Simulation summary

Compound  Symmetry  System  Theory  Remark  Result
anatase (TiO2)  -  Zn at the Ti position (Zn_Ti), lowest-energy structure taken separately for each charge  r²SCAN  not checked against measurements  relaxation volume in charge state -2 with the Fermi level at the valence band maximum 3.8 Å³; relaxation volume in charge state -2 with the Fermi level at the conduction band minimum 4.9 Å³; ∂E^f/∂ε_biax, (001) plane, tensile ε > 0, q = -2, E_F = VBM -134 meV/%; rate of change of formation energy with axial tensile strain, stress applied along [100] only, charge -2, electron chemical potential at the valence band maximum -54 meV/%
wurtzite GaN  P63mc  As on N's site next to a vacancy of Ga, in its lowest form at each charge  r²SCAN  not checked against measurements  relaxation volume in charge state -3 with the Fermi level at the valence band maximum 13.6 Å³; relaxation volume in charge state -3 with the Fermi level at the conduction band minimum -3.6 Å³; ∂E^f/∂ε_biax, (001) plane, tensile ε > 0, q = -3, E_F = VBM -157 meV/%; rate of change of the formation energy with uniaxial-stress tensile strain along [100], q = -3, Fermi energy at the valence band edge, lowest value over orientations -73 meV/%; maximum strain derivative of the defect formation energy over orientations, uniaxial tension along [100], charge state -3, Fermi level at the VBM -43 meV/%
C54 TiSi2  -  P–vacancy complex (P_Si–V_Si), most stable configuration on the diffusion path  RPBE  a rival form or path lies close; not checked against measurements  relaxation volume ΔV_rel -2.8 Å³
monoclinic indium gallium zinc oxide InGaZnO4  P2/m  Li–W complex (Li_Zn–W_In), no cation disorder, lowest-energy defect geometry at each charge  DD-r²SCAN  not checked against measurements  relaxation volume in charge state +2 with the Fermi level at the valence band maximum 3.6 Å³; relaxation volume in charge state +2 with the Fermi level at the conduction band minimum 10.9 Å³; ∂E^f/∂ε_biax, (001) plane, tensile ε > 0, q = +2, E_F = VBM 195 meV/%; rate of change of formation energy with axial tensile strain, stress applied along [100] only, charge +2, electron chemical potential at the valence band maximum -15 meV/%
Al  Fm-3m  Ni on Al's site  RPBE  the same calculation in PBEsol missed its lab check  relaxation volume ΔV_rel -10.6 Å³; dE_f/dε for biaxial strain in the (111) plane, tension positive 54 meV/%; strain coefficient of the formation energy for uniaxial stress along [100], tension positive 15 meV/%
sapphire (Al2O3)  -  S–vacancy complex (S_O–V_O), most stable configuration on the diffusion path  HSE  a rival form or path lies close; not checked against measurements  relaxation volume in charge state +2 with the Fermi level at the valence band maximum 15.9 Å³; relaxation volume in charge state +2 with the Fermi level at the conduction band minimum 32.4 Å³
4H-SiC  P63mc  P on C's site next to interstitial O, in its lowest form at each charge  HSE  not checked against measurements  relaxation volume in charge state -1 with the Fermi level at the valence band maximum 21.8 Å³; relaxation volume in charge state -1 with the Fermi level at the conduction band minimum 21.4 Å³; ∂E^f/∂ε_biax, (001) plane, tensile ε > 0, q = -1, E_F = VBM -523 meV/%; rate of change of the formation energy with uniaxial-stress tensile strain along [100], q = -1, Fermi energy at the valence band edge, lowest value over orientations -211 meV/%; maximum strain derivative of the defect formation energy over orientations, uniaxial tension along [100], charge state -1, Fermi level at the VBM -198 meV/%
rutile GeO2  P42/mnm  N on O's site, in its lowest form at each charge  HSE  not checked against measurements  defect relaxation volume for q = 0 2.1 Å³
beta-Si3N4  -  C at the Si position (C_Si), lowest-energy structure taken separately for each charge  HSE  not checked against measurements  relaxation volume in charge state -2 with the Fermi level at the valence band maximum -1.9 Å³; relaxation volume in charge state -2 with the Fermi level at the conduction band minimum -6.3 Å³; ∂E^f/∂ε_biax, (001) plane, tensile ε > 0, q = -2, E_F = VBM 114 meV/%; rate of change of the formation energy with uniaxial-stress tensile strain along [100], q = -2, Fermi energy at the valence band edge, lowest value over orientations 6 meV/%; maximum strain derivative of the defect formation energy over orientations, uniaxial tension along [100], charge state -2, Fermi level at the VBM 77 meV/%
m-HfO2  -  F–H complex (F_i–H_i), lowest-energy structure taken separately for each charge  DD-r²SCAN  not checked against measurements  defect relaxation volume for q = 0 5.1 Å³; strain derivative of the formation energy in charge state 0 under tensile biaxial strain in the (001) plane 21 meV/%; formation energy change per unit tensile strain under [100] uniaxial stress, defect charge 0 14 meV/%
cubic C  Fd-3m  N–Si complex (N_C–Si_C), lowest-energy structure taken separately for each charge  DD-r²SCAN  -  relaxation volume in charge state +1 with the Fermi level at the valence band maximum 8.3 Å³; relaxation volume in charge state +1 with the Fermi level at the conduction band minimum 9.2 Å³; ∂E^f/∂ε_biax, (001) plane, tensile ε > 0, q = +1, E_F = VBM -434 meV/%; rate of change of the formation energy with uniaxial-stress tensile strain along [110], q = +1, Fermi energy at the valence band edge, lowest value over orientations -226 meV/%; maximum strain derivative of the defect formation energy over orientations, uniaxial tension along [110], charge state +1, Fermi level at the VBM -204 meV/%
θ-TaN  P-6m2  S on N's site  RPBE  not checked against measurements  relaxation volume ΔV_rel 9.2 Å³; dE_f/dε for biaxial strain in the (001) plane, tension positive -293 meV/%; strain coefficient of the formation energy for uniaxial stress along [100], tension positive -104 meV/%
c-BN  -  N vacancy (V_N), lowest-energy structure taken separately for each charge  HSE  not checked against measurements  relaxation volume in charge state +1 with the Fermi level at the valence band maximum -0.8 Å³; relaxation volume in charge state +1 with the Fermi level at the conduction band minimum -0.3 Å³; ∂E^f/∂ε_biax, (001) plane, tensile ε > 0, q = +1, E_F = VBM 33 meV/%; rate of change of formation energy with axial tensile strain, stress applied along [110] only, charge +1, electron chemical potential at the valence band maximum 17 meV/%
theta-CuAl2  -  In at the Al position (In_Al)  GGA-PBEsol  not checked against measurements  relaxation volume ΔV_rel 7.3 Å³; dE_f/dε for biaxial strain in the (001) plane, tension positive -68 meV/%; strain coefficient of the formation energy for uniaxial stress along [100], tension positive -22 meV/%
monoclinic Ga2O3  -  Cl–N complex (Cl_O–N_O), lowest-energy structure taken separately for each charge  r²SCAN  the pair may not be bound; not checked against measurements  relaxation volume in charge state +2 with the Fermi level at the valence band maximum 14.5 Å³; relaxation volume in charge state +2 with the Fermi level at the conduction band minimum 28.9 Å³; ∂E^f/∂ε_biax, (001) plane, tensile ε > 0, q = +2, E_F = VBM -294 meV/%; rate of change of formation energy with axial tensile strain, stress applied along [100] only, charge +2, electron chemical potential at the valence band maximum -102 meV/%
MgO  Fm-3m  Cd on Mg's site, in its lowest form at each charge  DD-r²SCAN  not checked against measurements  relaxation volume in charge state +1 with the Fermi level at the valence band maximum 8.1 Å³; relaxation volume in charge state +1 with the Fermi level at the conduction band minimum 18.5 Å³
hexagonal La2O3  P-3m1  Mn on La's site, in its lowest form at each charge  HSE  not checked against measurements  defect relaxation volume for q = 0 -3.9 Å³
Mo  Im-3m  Fe on Mo's site  GGA-PBEsol  this method missed its lab check  relaxation volume ΔV_rel -3.5 Å³; dE_f/dε for biaxial strain in the (110) plane, tension positive 67 meV/%; strain coefficient of the formation energy for uniaxial stress along [100], tension positive 30 meV/%
cubic cobalt silicide CoSi  P2_13  off-center S on Co's site  r²SCAN  -  Ω_rel (supercell size: 216 sites) 9.7 Å³; separation between the defect atom and its nearest Co neighbour 2.15 Å; off-centre displacement of the S defect atom from its site 0.69 Å; Bader charge of the S defect atom -1.31 e
zinc-blende GaAs  F-43m  N–vacancy complex (N_As–V_As), most stable configuration on the diffusion path  HSE  a rival form or path lies close; the same calculation in r2SCAN missed its lab check  relaxation volume in charge state +1 with the Fermi level at the valence band maximum -36.1 Å³; relaxation volume in charge state +1 with the Fermi level at the conduction band minimum -17.2 Å³
cubic zirconium carbide ZrC  Fm-3m  H interstitial (H_i), H at its preferred site, with 1 C in its coordination shell  r²SCAN  rough, from a coarse k-mesh  relaxation volume ΔV_rel 2.7 Å³
cubic InP  F-43m  N–vacancy complex (N_P–V_P), most stable configuration on the diffusion path  GGA-PBEsol  a rival form or path lies close; the same calculation in r2SCAN missed its lab check  relaxation volume in charge state +1 with the Fermi level at the valence band maximum -34.4 Å³; relaxation volume in charge state +1 with the Fermi level at the conduction band minimum -21.5 Å³
wurtzite AlN  -  Ge–vacancy complex (Ge_Al–V_Al), lowest-energy structure taken separately for each charge  HSE  not checked against measurements  relaxation volume in charge state -1 with the Fermi level at the valence band maximum 4.1 Å³; relaxation volume in charge state -1 with the Fermi level at the conduction band minimum -2.9 Å³; ∂E^f/∂ε_biax, (001) plane, tensile ε > 0, q = -1, E_F = VBM -247 meV/%; rate of change of the formation energy with uniaxial-stress tensile strain along [100], q = -1, Fermi energy at the valence band edge, lowest value over orientations -89 meV/%; maximum strain derivative of the defect formation energy over orientations, uniaxial tension along [100], charge state -1, Fermi level at the VBM -87 meV/%
diamond-cubic Ge  Fd-3m  F interstitial (F_i), lowest-energy structure taken separately for each charge  r²SCAN  -  relaxation volume in charge state +1 with the Fermi level at the valence band maximum 18.5 Å³; relaxation volume in charge state +1 with the Fermi level at the conduction band minimum 25.9 Å³; lowest (most negative or least positive) strain derivative of the formation energy among defect orientations, (001) biaxial tension, charge state +1, Fermi level at the valence band maximum -109 meV/%; max. slope of formation energy vs. (001) biaxial tensile strain across orientational variants of the defect, q = +1, E_F = VBM -107 meV/%; rate of change of the formation energy with uniaxial-stress tensile strain along [110], q = +1, Fermi energy at the valence band edge, lowest value over orientations -89 meV/%; maximum strain derivative of the defect formation energy over orientations, uniaxial tension along [110], charge state +1, Fermi level at the VBM -16 meV/%